Q: What does PBEsol give for the Rh-Pd compound Rh₂Pd₃ [R3̄m]?
A: The density is 12.35 g/cm^3, the energy above the convex hull of competing phases is 22 meV per atom and the electronic density of states at the Fermi level N(EF) is 1.78 per eV per atom.

Task: estimate the r2SCAN result for BaAl₂O(BO₃)₂ [R32].
Answer: density 3.02 g/cm^3, energy above the convex hull of competing phases 18 meV per atom and atomisation energy per atom 6.52 eV/atom

Q: What does r²SCAN+rVV10 give for the copper beryllium gallium selenide CuBe₂GaSe₄ [I4̄]?
A: The density is 5.07 g/cm^3, the energy above the convex hull of competing phases is 17 meV per atom and the atomisation energy per atom is 3.95 eV/atom.

Q: What does r2SCAN give for the Ag-Pb compound AgPb₄ [Ccce]?
A: The density is 10.68 g/cm^3, the energy above the convex hull of competing phases is 52 meV per atom, the atomisation energy per atom is 2.78 eV/atom and the electronic density of states at the Fermi level N(EF) is 0.49 per eV per atom.

Task: estimate the r²SCAN+U+rVV10 result for FeVMoO7 [P-1].
Answer: density 3.72 g/cm^3 and energy above the convex hull of competing phases 15 meV per atom

Q: What does r2SCAN give for the hafnium tantalum nitride HfTa₂N [P4/nmm]?
A: The density is 15.25 g/cm^3, the energy above the convex hull of competing phases is 60 meV per atom and the electronic density of states at the Fermi level N(EF) is 0.57 per eV per atom.

Task: estimate the r2SCAN result for Dy3Ga4 [Immm].
Answer: density 8.12 g/cm^3, energy above the convex hull of competing phases 2 meV per atom and electronic density of states at the Fermi level N(EF) 0.45 per eV per atom

Q: What does r2SCAN give for the gold antimonide AuSb₂ [Pa3̄]?
A: The density is 9.55 g/cm^3, the energy above the convex hull of competing phases is -45 meV per atom, the atomisation energy per atom is 2.87 eV/atom and the electronic density of states at the Fermi level N(EF) is 0.43 per eV per atom.
Experimentally, it has a density of 9.98 g/cm³ (cubic).

Task: estimate the r2SCAN result for pyrochlore Bi2Sn2O7 [Fd-3m].
Answer: density 8.50 g/cm^3, energy above the convex hull of competing phases 22 meV per atom and atomisation energy per atom 4.43 eV/atom

Task: estimate the r2SCAN result for the W-Mo compound WMo₄ [C2/m].
Answer: density 12.01 g/cm^3, energy above the convex hull of competing phases 3 meV per atom, atomisation energy per atom 6.09 eV/atom and electronic density of states at the Fermi level N(EF) 0.52 per eV per atom

Q: What does r²SCAN+D4 give for PtSeS [P3m1]?
A: The density is 8.43 g/cm^3 and the energy above the convex hull of competing phases is 11 meV per atom.

Task: estimate the HSE06 result for Ho₂SeS₂ [Fddd].
Answer: density 5.92 g/cm^3 and energy above the convex hull of competing phases 3 meV per atom

Q: What does r2SCAN give for Cu₂CdSiS₄ [I4̄2m]?
A: The density is 4.31 g/cm^3 and the atomisation energy per atom is 3.81 eV/atom.
Measurements on Cu2CdSiS4 (orthorhombic, Pmn21) find a density of 4.27 g/cm³ (X-ray density).

Task: estimate the r²SCAN+U result for CaZnFe2Ti4O12 [Immm].
Answer: density 4.79 g/cm^3 and energy above the convex hull of competing phases 34 meV per atom

Task: estimate the r2SCAN result for the Cu-Ag-Ga compound Cu₆AgGa₆ [Immm].
Answer: density 8.26 g/cm^3, energy above the convex hull of competing phases 45 meV per atom, atomisation energy per atom 3.39 eV/atom and electronic density of states at the Fermi level N(EF) 0.28 per eV per atom

Task: estimate the r2SCAN result for Hf2AsO2 [I4/mmm].
Answer: density 10.89 g/cm^3, energy above the convex hull of competing phases 149 meV per atom, atomisation energy per atom 6.85 eV/atom and electronic density of states at the Fermi level N(EF) 0.10 per eV per atom